Simulation summary

transition-state theory on optB88-vdW//r²SCAN+rVV10 run on Si(100)-(2×1):H with one H per dimer atom, reaction Si-H* + Ru(PhEt)(Et-chd) → Si-Ru(PhEt)(Et-chd·H)* (Ru(PhEt)(Et-chd) = (1-ethyl-1,4-cyclohexadiene)(ethylbenzene)ruthenium), at a gas pressure of 10 Pa, in a 1.18 nm² simulation cell (remark: r2SCAN+rVV10 missed its lab check on sticking probabilities; a lower path may exist; crowded by its periodic images; the product can fall back, so it assumes a further step that takes 1 s; with estimated vibrations) finished: log10 of the net rate per site in s⁻¹ at 150 °C, ignoring competing reactions = -11.2, log10 of the net rate per site in s⁻¹ at 250 °C, ignoring competing reactions = -9.8, log10 of the net rate per site in s⁻¹ at 350 °C, ignoring competing reactions = -9.3, log10 of the net rate per site in s⁻¹ at 450 °C, ignoring competing reactions = -10.2
transition-state theory on r²SCAN+rVV10 run on clean ruthenium (0001) surface, reaction [C6H17N2Si]* + Ru(PhEt)(Et-chd) → [C6H17N2Si]Ru(PhEt)* + Et-chd (Ru(PhEt)(Et-chd) = (1-ethyl-1,4-cyclohexadiene)(ethylbenzene)ruthenium) at a full inhibitor layer of bis(dimethylamino)dimethylsilane (bound by SiMe2(NMe2)2 → SiC6H17N2* + ½ H2; 1.9 per nm²), at a gas pressure of 10 Pa, in a 1.57 nm² simulation cell (remark: not checked against measurements; from a constrained structure, not a true saddle; the separated products may be too high; with estimated vibrations) finished: log10 of the net rate per site in s⁻¹ at 150 °C, ignoring competing reactions = -25.4, log10 of the net rate per site in s⁻¹ at 250 °C, ignoring competing reactions = -20.6, log10 of the net rate per site in s⁻¹ at 350 °C, ignoring competing reactions = -17.3
transition-state theory on ωB97M-V//r²SCAN+rVV10 run on a-Al2O3 with an OH site density of 7.2 sites/nm², reaction C3H9OSi* + H* → C3H10OSi at a full inhibitor layer of chlorotrimethylsilane (bound by SiMe3Cl + H* → SiC3H9* + HCl; 2.7 per nm²), A = 1.11 nm² per cell (remark: r2SCAN+rVV10 missed its lab check on layers' densities and losses; one patch of a glass that a learned potential made; the slab has a lower form) finished: log10 of the net rate per site in s⁻¹ at 150 °C, ignoring competing reactions = 2.7, log10 of the net rate per site in s⁻¹ at 250 °C, ignoring competing reactions = 5.8, log10 of the net rate per site in s⁻¹ at 350 °C, ignoring competing reactions = 7.9, log10 of the net rate per site in s⁻¹ at 450 °C, ignoring competing reactions = 9.1
transition-state theory on r²SCAN+rVV10 run on pristine (100) surface of TiN, reaction [C5H7O2]* + Mo(PhEt)2 → [C5H7O2]Mo(PhEt)* + PhEt (Mo(PhEt)2 = bis(ethylbenzene)molybdenum) at a full inhibitor layer of acetylacetone (enol) (bound by Hacac → C5H7O2* + ½ H2; 3.4 per nm²), at a gas pressure of 10 Pa, in a 1.78 nm² simulation cell (remark: not checked against measurements; a higher saddle may lie on the way; from a constrained structure, not a true saddle; the separated products may be too high; with estimated vibrations) finished: log10 of the net rate per site in s⁻¹ at 150 °C, ignoring competing reactions = -44.5, log10 of the net rate per site in s⁻¹ at 250 °C, ignoring competing reactions = -36.3, log10 of the net rate per site in s⁻¹ at 350 °C, ignoring competing reactions = -30.8
transition-state theory on optB88-vdW//r²SCAN+rVV10 run on clean copper (111) surface, reaction Ru(tmm)(CO)3 → Ru(tmm)(CO)2* + CO* (Ru(tmm)(CO)3 = tricarbonyl(trimethylenemethane)ruthenium) at a full inhibitor layer of butanethiol (bound by BuSH → C4H9S* + ½ H2; 6.1 per nm²), less one molecule per cell,, at a gas pressure of 10 Pa, in a 1.48 nm² simulation cell (remark: not checked against measurements; from a constrained structure, not a true saddle; the inhibitors move aside, over an unknown barrier; the product can fall back, so it assumes a further step that takes 1 s; with estimated vibrations) finished: log10 of the net rate per site in s⁻¹ at 150 °C, ignoring competing reactions = -42.7, log10 of the net rate per site in s⁻¹ at 250 °C, ignoring competing reactions = -37.1, log10 of the net rate per site in s⁻¹ at 350 °C, ignoring competing reactions = -33.2
transition-state theory on HSE06-D3(BJ)//r²SCAN+rVV10 run on a-HfO2 with an OH site density of 6.7 sites/nm², reaction O-H* + MoCl5 → O-MoCl4* + HCl, at a gas pressure of 10 Pa, in a 1.19 nm² simulation cell (remark: r2SCAN+rVV10 missed its lab check on sticking probabilities; includes a rearrangement of the surface; one patch of a glass that a learned potential made; other bonds change too; the saddle may be that of another motion; with estimated vibrations) finished: log10 of the net rate per site in s⁻¹ at 150 °C, ignoring competing reactions = 3.6, log10 of the net rate per site in s⁻¹ at 250 °C, ignoring competing reactions = 4.1, log10 of the net rate per site in s⁻¹ at 350 °C, ignoring competing reactions = 4.1, log10 of the net rate per site in s⁻¹ at 450 °C, ignoring competing reactions = 4.1
transition-state theory on rev-vdW-DF2//r²SCAN+rVV10 run on amorphous Si3N4 with 4.3 NH2 and 4.3 NH per 100 Å² of surface, reaction [C4H10O3Si]H* + Hf(NMe2)4 → [C4H10O3Si]Hf(NMe2)3* + HNMe2 (Hf(NMe2)4 = tetrakis(dimethylamido)hafnium) at a full inhibitor layer of butyltrihydroxysilane (bound by Si(nBu)(OH)3 + NH2* → SiC4H11O3* + NH3; 3.4 per nm²), less one molecule per cell,, at a gas pressure of 10 Pa, in a 1.16 nm² simulation cell (remark: not checked against measurements; an unconfirmed saddle; its edge-sharing tetrahedra may be unusually reactive; one patch of a glass that a learned potential made; the reference layer relaxed to a lower form; the separated products may be too high; the slab has a lower form; with estimated vibrations) finished: log10 of the net rate per site in s⁻¹ at 150 °C, ignoring competing reactions = 4.1, log10 of the net rate per site in s⁻¹ at 250 °C, ignoring competing reactions = 3.5, log10 of the net rate per site in s⁻¹ at 350 °C, ignoring competing reactions = 2.1
transition-state theory on r²SCAN+rVV10 run on clean tungsten (110) surface, reaction Mo(NtBu)2(NMe2)2 → Mo(NtBu)(NMe2)2* + NtBu* (Mo(NtBu)2(NMe2)2 = bis(tert-butylimido)bis(dimethylamido)molybdenum) at a full inhibitor layer of butylphosphonic acid (bound by BuPO3H2 → PC4H10O3* + ½ H2; 5.4 per nm²), less one molecule per cell,, at a gas pressure of 10 Pa, in a 1.48 nm² simulation cell (remark: not checked against measurements; a surface atom is drawn up, over an unknown barrier; from a constrained structure, not a true saddle; the final products' energy is unknown; the reference layer relaxed to a lower form; the top may be a constrained point on the way into the layer; with estimated vibrations) finished: log10 of the net rate per site in s⁻¹ at 150 °C, ignoring competing reactions = -113.2, log10 of the net rate per site in s⁻¹ at 250 °C, ignoring competing reactions = -92.8, log10 of the net rate per site in s⁻¹ at 350 °C, ignoring competing reactions = -79.0